Formula  Case  Method  Remark  Result
1.5% biaxially compressed SiO2/Si(001)  Si vacancy (charge -1; spin moment 1 μB; 2.1 Å into the Si from the interface; nearest its centre are Si at 1.5 Å, Si at 2.1 Å and Si at 2.1 Å) in a stack  PBEsol on HSE06 geometries  atoms' shifts narrowly missed their lab check; one small model of the interface  defect-induced initial-state Si 2p core-level shift for one atom 3.2 Å from the defect center -0.13 eV; defect-induced Si 2p XPS binding energy shift in the initial-state approximation for the one atom of the lower-valued of 2 types located 3.5 Å from the center of the defect -0.30 eV; defect-induced initial-state Si 2p binding-energy shift for one atom 3.5 Å from the defect center (higher-valued of 2 site types at that distance) -0.14 eV; defect-induced Si 2p BE shift without final-state effects (mean of 2 atoms 3.7 Å from the defect center) -0.28 eV; defect-induced Si 2p XPS binding energy shift in the initial-state approximation for the one atom of the lower-valued of 2 types located 3.9 Å from the center of the defect -0.50 eV; defect-induced initial-state Si 2p binding-energy shift for one atom 3.9 Å from the defect center (higher-valued of 2 site types at that distance) -0.35 eV
Si3N4 capped with SiO2  Si dangling bond (backed by three N) with P in place of the Si (charge 0; 2.1 Å into the amorphous Si3N4 from the interface; nearest its centre are P at 0.0 Å, N at 1.7 Å and N at 1.7 Å) in a stack  PBEsol on HSE06 geometries  atoms' shifts narrowly missed their lab check; one small model of the interface  defect-induced initial-state Si 2p binding-energy shift for one atom 3.1 Å from the defect center (higher-valued of 2 site types at that distance) 0.07 eV; defect-induced initial-state O 1s core-level shift for one atom 3.1 Å from the defect center -0.03 eV; defect-induced initial-state Si 2p core-level shift for one atom 3.2 Å from the defect center 0.14 eV; defect-induced initial-state O 1s core-level shift for one atom 3.3 Å from the defect center 0.01 eV; defect-induced N 1s BE shift without final-state effects (mean of 2 atoms 3.4 Å from the defect center) -0.01 eV; defect-induced initial-state N 1s core-level shift for one atom 3.5 Å from the defect center -0.03 eV
4H-SiC(1-100)/SiO2 interface structure  Si dangling bond (backed by three C) (charge -1; 0.2 Å into the 4H-SiC from the interface; nearest its centre are Si at 0.0 Å, C at 1.9 Å and C at 2.0 Å) in a stack  PBEsol on HSE06 geometries  atoms' shifts narrowly missed their lab check; one small model of the interface  mean defect-induced chemical shift of the silicon 2p binding energy (initial state, 4 atoms, higher-valued of 2 environments at 3.1 Å from the defect centre) -0.52 eV; defect-induced Si 2p BE shift without final-state effects (mean of 3 atoms 3.2 Å from the defect center) -0.56 eV; defect-induced initial-state O 1s core-level shift for one atom 3.3 Å from the defect center -0.70 eV; defect-induced O 1s BE shift without final-state effects (mean of 2 atoms 3.5 Å from the defect center) -0.48 eV
HfO2/SiO2 dielectric stack on the (001) surface of Si0.5Ge0.5 constrained in plane to the Si lattice constant  Si dangling bond (backed by one Ge, one O and one Si) with added OH (charge 0; 0.2 Å into the amorphous SiO2 from the Si0.5Ge0.5/SiO2 interface at the channel's upper face; nearest its centre are O at 0.5 Å, H at 1.0 Å and Si at 1.3 Å) in a stack  PBEsol on HSE06 geometries  atoms' shifts narrowly missed their lab check; one small model of the interface; the alloy is an ordered stand-in  defect-induced initial-state Si 2p core-level shift for one atom 1.3 Å from the defect center 0.35 eV; defect-induced initial-state O 1s core-level shift for one atom 2.4 Å from the defect center 0.04 eV; defect-induced initial-state O 1s core-level shift for one atom 2.7 Å from the defect center -0.05 eV; defect-induced initial-state O 1s core-level shift for one atom 2.8 Å from the defect center 0.25 eV; defect-induced initial-state Ge 2p core-level shift for one atom 2.9 Å from the defect center -0.05 eV; defect-induced initial-state Si 2p core-level shift for one atom 3.1 Å from the defect center -0.09 eV